DFT results

Pd2CuSn (P4/mmm), neutral Sn-on-Cu antisite, 32-atom cell, from the pure elements
functional: HSE06
remark: doubtful: it includes the strain energy of another functional's geometry
defect formation energy: 0.82 eV

cuprous chromite (CuCrO2) (Cmcm), neutral O monovacancy (V_O), 32-atom host supercell, chemical potentials taken from the elemental phases
functional: PBEsol
defect formation energy: 4.55 eV

Fe3PtPd3Ni5 (Pm), neutral Ni on the Pd site (Ni_Pd) (next to 4 Fe, 3 Ni, 3 Pd and 2 Pt), 24-atom host supercell, chemical potentials taken from the elemental phases
functional: r²SCAN+rVV10
remark: doubtful: it includes the strain energy of another functional's geometry
defect formation energy: 0.12 eV

Ta2Nb9 (C2/m), neutral Nb monovacancy (V_Nb) (site 4 of 5), Nb-rich case, periodic cell with 33 atoms
functional: OFR2
remark: doubtful: it includes the strain energy of another functional's geometry
defect formation energy: 3.06 eV

Rh7In (Fm-3m), neutral Rh monovacancy (V_Rh) (next to 12 Rh), In-rich case, periodic cell with 32 atoms
functional: MACE-MPA-0 (machine-learned potential)
defect formation energy: 2.39 eV

Ca2Pt3PdGe4 (P-4m2), neutral Ca monovacancy (V_Ca), 30-atom host supercell, chemical potentials taken from the elemental phases
functional: HSE06
remark: doubtful: it includes the strain energy of another functional's geometry
defect formation energy: 3.58 eV

La2AsSe (Pmmn), neutral As vacancy, 32-atom cell, from the pure elements
functional: r2SCAN
defect formation energy: 4.47 eV

Nb14RuPt (Cmmm), neutral Nb monovacancy (V_Nb) (site 2 of 6), 32-atom host supercell, chemical potentials taken from the elemental phases
functional: MACE-MPA-0 (machine-learned potential)
defect formation energy: 2.93 eV

HgTeSe2 (C2/m), neutral Hg on the Te site (Hg_Te), 36-atom host supercell, chemical potentials taken from the elemental phases
functional: PET-OMat-S+D3(BJ) (machine-learned potential)
defect formation energy: 0.07 eV

TiMoNi2Al4 (Pmm2), neutral Al monovacancy (V_Al) (next to 4 Al, 2 Mo, 6 Ni and 2 Ti), 32-atom host supercell, chemical potentials taken from the elemental phases
functional: PBEsol
defect formation energy: 2.96 eV

LuBiO4 (C2/c), neutral He interstitial (He_i), 24-atom host supercell, chemical potentials taken from the elemental phases
functional: SCAN+rVV10
remark: doubtful: it includes the strain energy of another functional's geometry
defect formation energy: 0.81 eV

Ag2SnSiTe4 (Fmm2), neutral Sn monovacancy (V_Sn), 32-atom host supercell, chemical potentials taken from the elemental phases
functional: MACE-MPA-0 (machine-learned potential)
defect formation energy: 0.35 eV

CaMg14Hf (P4/mmm), neutral Mg vacancy (site 2 of 5), 32-atom cell, from the pure elements
functional: PBEsol
defect formation energy: 0.84 eV

Sb4Se3 (R-3m), neutral Sb self-interstitial (Sb_i), Sb-rich case, periodic cell with 28 atoms
functional: rev-vdW-DF2
defect formation energy: 2.40 eV

ZrRh2Cu (Fm-3m), neutral Cu vacancy, 32-atom cell, from the pure elements
functional: HSE06
remark: doubtful: it includes the strain energy of another functional's geometry
defect formation energy: 1.65 eV

Co4InS8 (F-43m), neutral Co-on-S antisite (3-fold site), 26-atom cell, from the pure elements
functional: r²SCAN+rVV10
remark: doubtful: it includes the strain energy of another functional's geometry
defect formation energy: 2.56 eV

Ca2MnRh3 (R-3m), neutral Rh on the Mn site (Rh_Mn), 36-atom host supercell, chemical potentials taken from the elemental phases
functional: HSE06
remark: doubtful: it includes the strain energy of another functional's geometry
defect formation energy: 0.17 eV

CaCu4In (F-43m), neutral Cu monovacancy (V_Cu), 24-atom host supercell, chemical potentials taken from the elemental phases
functional: r2SCAN
defect formation energy: 1.03 eV

Mg7CuO8 (P4/mmm), neutral Mg monovacancy (V_Mg) (site 1 of 4), 32-atom host supercell, chemical potentials taken from the elemental phases
functional: PBEsol
remark: doubtful: a missing or small moment may come from starting with too little spin, or none
defect formation energy: 5.41 eV

CaAg2GeSi (I4mm), neutral Ge-on-Si antisite, 25-atom cell, from the pure elements
functional: r2SCAN
defect formation energy: -0.05 eV

CuGe2P3 (Imm2), neutral Cu vacancy, 30-atom cell, from the pure elements
functional: PBEsol
defect formation energy: 1.27 eV

CsCdCl2Br (P4/mmm), neutral Cl monovacancy (V_Cl), 40-atom host supercell, chemical potentials taken from the elemental phases
functional: SevenNet-l3i5+D3(BJ) (machine-learned potential)
defect formation energy: 2.04 eV

Mg4Pb4S7Se (C2/m), neutral S vacancy (site 4 of 4), 32-atom cell, from the pure elements
functional: HSE06
remark: doubtful: it includes the strain energy of another functional's geometry
defect formation energy: 2.57 eV

Ga3NP2 (Imm2), neutral Ga-on-P antisite, 30-atom cell, from the pure elements
functional: MACE-MPA-0+D3(BJ) (machine-learned potential)
defect formation energy: 1.89 eV

Li2NiO6I (R3), neutral Ni monovacancy (V_Ni), 40-atom host supercell, chemical potentials taken from the elemental phases
functional: r2SCAN
defect formation energy: 4.82 eV

MnPd5Si (P4/mmm), neutral Mn on the Si site (Mn_Si), 28-atom host supercell, chemical potentials taken from the elemental phases
functional: PBEsol
defect formation energy: 3.42 eV

WTiMo2Se8 (Imm2), neutral Mo monovacancy (V_Mo), 24-atom host supercell, chemical potentials taken from the elemental phases
functional: r2SCAN
remark: doubtful: it includes the strain energy of another functional's geometry
defect formation energy: 5.04 eV

Na2LaYSe4 (P2/m), neutral La self-interstitial (La_i), 32-atom host supercell, chemical potentials taken from the elemental phases
functional: MACE-MPA-0 (machine-learned potential)
defect formation energy: -0.07 eV

Y3ScIn4N8 (Cm), neutral O interstitial, 32-atom cell, from the pure elements
functional: HSE06
remark: doubtful: it includes the strain energy of another functional's geometry
defect formation energy: 0.04 eV

LaYCu2O2Te2 (P4mm), neutral Cu-on-Y antisite, 32-atom cell, from the pure elements
functional: PBEsol
defect formation energy: 6.65 eV

CdZn7SeTe7 (Pm), neutral Te vacancy (site 3 of 7), 32-atom cell, from the pure elements
functional: r²SCAN+rVV10
defect formation energy: 3.48 eV

ordered Ba0.5Sr0.5Au2 (P6/mmm), neutral Au monovacancy (V_Au), 24-atom host supercell, chemical potentials taken from the elemental phases
functional: rMS-RPBEl
remark: doubtful: it includes the strain energy of another functional's geometry
defect formation energy: 0.95 eV